Computed values

compound  system  method  remark  Δz_frag at t = 301.93 fs [Å]
hydroxylated monoclinic HfO2(001), with 7.6 bridging OH per nm², then modified (OH replaced by Cl: 1.9 per nm²)  recoil ejection of HfCl from the surface, kick along the outward normal to the group HfCl as a whole, which has 5 Hf-O bonds to the surface and whose Hf lies 2.25 Å below the highest atom, 1.06 nm² cell at 0 K, one trajectory after a recoil of 20.37 eV, the departing fragment being the kicked atoms with any ligands that hung on them, less any that have broken away  r2SCAN molecular dynamics  may be off, as the trajectory didn't conserve energy well  6.50